r2SCAN+rVV10 predicts that a gain peak (mostly the Si-H stretch of SiH bonded to three Si) in the infrared difference spectrum (after less before, reacting groups only, field normal to the surface, 20 cm-1 line width) of the step Si-H* + SiMe3Cl → Si-SiMe3* + HCl on Si(100)-(2×1):H with one H bonded to each Si of every dimer (cell area 1.2 nm²) (remark: not checked against measurements; this method's intensities are noisy on Si and Ge, and weak ones by twofold or more; the product may have lower forms) has a height-matched single-line IR intensity gained per simulation cell of 12 km/mol. r2SCAN+rVV10 gives a gain peak (mostly the rock of CH3 bonded to N; the higher in wavenumber of 2 such) in the infrared difference spectrum (after less before, reacting groups only, field normal to the surface, 20 cm-1 line width) of the step O-H* + SiMe3(NMe2) → O-SiMe2(NMe2)* + CH4 on amorphous SiO2 surface model (OH coverage = 4.1 nm⁻²) (cell area 1.5 nm²) (remark: not checked against measurements; one small patch, and a learned potential made the glass; noisy force constants; the product may have lower forms) a height-matched single-line IR intensity gained per simulation cell of 54 km/mol. r2SCAN+rVV10 predicts that a gain peak (mostly the antisymmetric N-H stretch of hydrogen-bonded NH2 bonded to Si) in the infrared difference spectrum (after less before, reacting groups only, field normal to the surface, 20 cm-1 line width) of the step N-H* + HfCp(NMe2)3 → N-Hf(C5H5)(NMe2)2* + HNMe2 on β-Si3N4(0001) with surface densities of 6.0 nm⁻² for NH2 and 6.0 nm⁻² for NH (cell area 1.5 nm²) (remark: not checked against measurements; the product may have lower forms) has a height-matched single-line IR intensity gained per simulation cell of 23 km/mol.